## Ag₂CdSiSeTe₃ (0 1 0) surface (space group Cm, monoclinic), slab thickness = 17.5 Å
HSE06 results
calculated minimum direct band gap: 1.425 eV

## Pb₂SnSTe₂ (112̄0) surface (space group P3m1, trigonal), slab thickness = 8.8 Å
HSE06 results
calculated minimum direct band gap: 1.689 eV

## cesium vanadium trioxide (0 1 0) surface (space group Pbcm, orthorhombic), slab thickness = 18.2 Å
r²SCAN results
calculated minimum direct band gap: 3.269 eV

## potassium tetraiodoaurate(III) (space group P2₁/c, monoclinic), (0 0 1) face, slab thickness = 6.8 Å
HSE06 results
calculated minimum direct band gap: 1.572 eV